1. Hg3AsSe3SI (space group P6_3mc), 2D form, 2 layers: HSE06@PBE (remark: doubtful) valence band maximum below the vacuum level 5.78 eV
2. Al6As5P (space group Cm), (010) facet, 6.0 Å film: PBE+D3(BJ) valence band maximum below the vacuum level 5.32 eV
3. 1T-HfSe2 (space group P-3m1), sheet, 4 layers: rVV10 valence band maximum below the vacuum level 5.67 eV
4. ordered In0.5Al0.5Sb0.5As0.5 (space group P3m1), (11-20) facet, 6.6 Å film: r²SCAN+D3(BJ)-ATM valence band maximum below the vacuum level 5.33 eV